First-principles data

| crystal | case | theory | remark | decadic logarithm of the uptake rate ratio r(W(110))/r(Si3N4) at 250 °C | decadic logarithm of the uptake rate ratio r(W(110))/r(Si3N4) at 350 °C |
|---|---|---|---|---|---|
| bare W(110) against amorphous Si3N4 having 4.3 NH2 and 4.3 NH sites per nm² | initial uptake of Hf(NO3)4 with no inhibitor, at 10 Pa precursor | transition-state theory on rev-vdW-DF2//r2SCAN+rVV10 (no better than guessing on published processes) | this method missed its lab check on sticking probabilities; first steps on ideal surfaces, not a film's selectivity; one patch of a glass that a learned potential made; the slab has a lower form; this approach missed its lab check on selectivity; uptake on Si3N4 may be too high; uptake on W(110) may be too high | 2.7 | 3.4 |